1. WCo2Cu (I4/mmm): r2SCAN+rVV10 calculated energy gap 0.00 eV